{"formula": "LuYO2(O2)", "sg": "Cm", "xc": "r2SCAN", "nearest-neighbour O–O distance [Å]": 1.47, "closest Lu–O contact distance [Å]": 2.21, "closest Y–O contact distance [Å]": 2.23}
{"formula": "Y3AlO6", "sg": "Cmc21", "xc": "r2SCAN", "closest Al–O contact distance [Å]": 1.77, "closest Y–O contact distance [Å]": 2.18}
{"formula": "Cu(OH)Cl", "sg": "P21/c", "xc": "r²SCAN+rVV10", "closest O–H contact distance [Å]": 0.98, "closest Cu–O contact distance [Å]": 1.97, "closest H–Cl contact distance [Å]": 2.25}
{"formula": "La3BiO3", "sg": "C2/m", "xc": "r2SCAN", "closest La–O contact distance [Å]": 2.34, "closest La–Bi contact distance [Å]": 3.40}
{"formula": "HfZr5N5", "sg": "C2/m", "xc": "r2SCAN", "closest Hf–N contact distance [Å]": 2.22, "closest Zr–N contact distance [Å]": 2.24}
{"formula": "Sc2Se3", "sg": "Fddd", "xc": "r2SCAN", "closest Sc–Se contact distance [Å]": 2.69}
{"formula": "SrAl2Br8", "sg": "P2/c", "xc": "r²SCAN+rVV10", "closest Al–Br contact distance [Å]": 2.31, "closest Sr–Br contact distance [Å]": 3.17}
{"formula": "Ta2Mo2C3", "sg": "C2/m", "xc": "r2SCAN", "closest Mo–C contact distance [Å]": 2.11, "closest Ta–C contact distance [Å]": 2.15}